DFT results

| compound | symmetry | method | net moment [μB/atom] |
|---|---|---|---|
| CuVOF4 | P21/c, #14 | r2SCAN meta-GGA | 0.00 |